Simulation summary

According to HSE06, CuRh(SO₄)₂ (C2/m, No. 12) has a net magnetization of 0.00 Bohr magnetons per atom.
At the r2SCAN level, Sr2Ti6O11N2 (Cm) shows a rigidity modulus of 68 GPa and a modulus of elasticity in tension of 177 GPa.